optB88-vdW//rev-vdW-DF2 gives the bond-breaking step CH<sub>4</sub>* → CH<sub>3</sub>* + H* on iodine-precovered iridium (111), 5.8 I nm⁻² (slab cell with a surface area of 1.03 nm²) (remark: the same calculation in rev-vdW-DF2 missed its lab check on clean surfaces' barriers) an activation barrier relative to the adsorbed reactant of 0.99 eV, an activation energy of the reverse reaction from the separately adsorbed products of 0.86 eV, a transition-state level on the energy profile, with the gas-phase reactant as zero of 0.70 eV and a coverage-induced shift of the transition-state energy from its clean-surface value, both relative to the gas phase of 0.19 eV. rev-vdW-DF2 gives CH<sub>2</sub>CCHCH(a) → CHCHCCH(a) + H(a) on the Rh(111) facet (remark: this method missed its lab check) an activation barrier relative to the adsorbed reactant of 0.53 eV. r2SCAN+rVV10//rev-vdW-DF2 gives AlF<sub>2</sub>I* dissociation to AlFI* + F* on the RhAl(110) surface exposing both Al and Rh (remark: the same calculation in rev-vdW-DF2 missed its lab check; a pose with a barely broken bond is lower) an activation barrier relative to the adsorbed reactant of 0.67 eV. RPBE//rev-vdW-DF2 gives AlHBr(a) → AlBr(a) + H(a) on the W(110) facet an activation barrier relative to the adsorbed reactant of 0.68 eV. optB88-vdW//rev-vdW-DF2 gives the reaction Mo(CH2CHCH2)Cp(CO)2* → Mo(CH2CHCH2)(CO)2* + (Cp)* on Mo(110) precovered with 11.4 H per nm² (slab cell with a surface area of 1.75 nm²) (remark: the same calculation in rev-vdW-DF2 missed its lab check on clean surfaces' barriers; an adsorbed state may be short-lived; a lower path may have been missed; only an estimate, as no saddle converged; DFT didn't follow the whole path) an activation barrier relative to the adsorbed reactant of 3.52 eV. r2SCAN+rVV10//rev-vdW-DF2 gives Br loss from SiH<sub>3</sub>Br* to give SiH<sub>3</sub>* and Br* on the Si-terminated (10-11) facet of hexagonal-phase MoSi<sub>2</sub> (remark: the same calculation in rev-vdW-DF2 missed its lab check; the saddle is mainly another motion than the bond's breaking; further bonds break past the saddle) an activation barrier relative to the adsorbed reactant of 0.22 eV and a transition-state level on the energy profile, with the gas-phase reactant as zero of -0.17 eV. optB88-vdW//rev-vdW-DF2 predicts that the reaction Ru(acac)2* → Ru(CH3C(O)CHC(CH2)O)(acac)* + H* on Ru(10-15) (acac: acetylacetonate) (remark: the same calculation in rev-vdW-DF2 missed its lab check) has an activation barrier relative to the adsorbed reactant of 0.46 eV. rev-vdW-DF2 predicts that the reaction Al(acac)(CH3)* → Al(CH3)* + acac* on Cu(111) (acac: acetylacetonate) (remark: this method missed its lab check) has an activation barrier relative to the adsorbed reactant of 1.98 eV.